{"compound": "Ba₂SiTe₄", "space_group": "P2₁", "method": "DFT (r2SCAN)", "volume [Å³ per atom]": 38.4}
{"compound": "cubic spinel trigermanium tetranitride(210) slab", "method": "DFT (r2SCAN)", "surface energy [J/m²]": 2.18}